{"compound": "C10H16Cl4CoN6O2", "space_group": "C2/c, #15", "method": "r2SCAN+rVV10", "main component Vzz of the EFG tensor at Co [×10²¹ V/m²]": 2.60, "asymmetry parameter η of the Co EFG tensor": 0.39, "absolute value of eQV_zz/h at the cobalt nucleus [MHz]": 26.4, "highest ν_NQR(Co) [MHz]": 5.57, "main component Vzz of the EFG tensor at O [×10²¹ V/m²]": -13.7, "asymmetry parameter η of the O EFG tensor": 0.51}